Compound  Symmetry  System  Functional  Remark  Result
lithium calcium lead bromide Li2CaPbBr6  R3  -  MACE-MPA-0 (machine-learned potential)  -  formation enthalpy -1.6 eV/atom
ordered Ba0.2Sr0.8Te  C2/m  -  AM05  doubtful  average electron effective mass 0.35 m0
intermetallic Au4Li  I4/mmm  -  PBEsol  -  bulk elastic modulus 114 GPa
As4CuSiSnZn  I-4  -  PET-OMAD-S (machine-learned potential)  -  formation enthalpy -0.1 eV/atom
Cu2SSeSnTe  P21  -  HSE06  -  calculated direct band gap 0.440 eV
palmierite-type Ba3Nb2O8  R-3m  -  HSE06  -  calculated direct band gap 6.225 eV
intermetallic TiNbMoZn  P4mm  -  PET-OMat-S (machine-learned potential)  -  elastic stiffness constant C44 38.65 GPa; Poisson's ratio (Hill) 0.340; polycrystalline longitudinal sound velocity 5.221 km s⁻¹; transverse sound velocity vt of the polycrystalline aggregate 2.569 km s⁻¹; Debye temperature derived from elastic moduli 338.6 K
zirconium ditelluride  Fd-3m  at the lattice parameters of TiTe2  r²SCAN  -  density of states N(E) averaged over approximately EF ± 0.4 eV 0.233 states/eV per atom
Ge3Sb4  Fd-3m  -  PET-OMat-S (machine-learned potential)  -  formation enthalpy 0.3 eV/atom
intermetallic Pd5Sn  C2/m  -  PBEsol  without LO-TO splitting  ω_max(Γ) 220 1/cm
intermetallic Mg4RhAu  P4/mmm  -  HSE06  -  bulk elastic modulus 68 GPa
GaPS2Se2  P1  -  r²SCAN  without LO-TO splitting  ω_max(Γ) 521 1/cm
cesium magnesium bromide Cs2MgBr4  I4/mmm  -  r²SCAN  -  formation enthalpy -2.0 eV/atom
intermetallic IrCoCuAl  F-43m  -  r²SCAN  -  magnetization M 0.4 μB per atom
Zn2Cu  P4/nmm  -  AM05  -  density of states N(E) averaged over approximately EF ± 0.2 eV 0.214 states/eV per atom
Br3Cl3K2Te  Cm  -  PBEsol  -  relative permittivity εr (electronic contribution, averaged over directions) 3.808; long-wavelength refractive index n∞ averaged over polarisation directions 1.951